{"compound": "Cd₂SrP₂", "space_group": "#164", "method": "a calculation of masses (PBEsol's bands fitted to HSE06's, without spin-orbit coupling)", "electron complexity factor (HSE06)": 0.9, "conduction-band DOS effective mass from HSE06 [m0]": 0.13, "HSE06 electron effective mass along the lightest direction [m0]": 0.13, "m_e* (HSE06, heaviest direction) [m0]": 0.17, "minimum vertical separation between the two lowest conduction bands near the CBM (HSE06) [eV]": 0.15, "assured electron complexity factor (HSE06)": 0.9}